DFT results

Crystal & Space group & Case & Theory & Result \\
\hline
triclinic C$_{10}$H$_{4}$N$_{2}$S$_{2}$ & P$\bar{1}$, No. 2 & (010)-plane biaxial strain: +1%, cell clamped out of plane & DD-r²SCANH & computed minimum direct energy gap 4.122 eV \\
tetragonal Ni$_{5}$Mn$_{2}$Sb & I4/mmm, No. 139 & - & DFT-r2SCAN & DOS within ~0.2 eV of E$_{F}$ 0.524 states/eV per atom; largest atomic spin magnetic moment 3.696 μ_B \\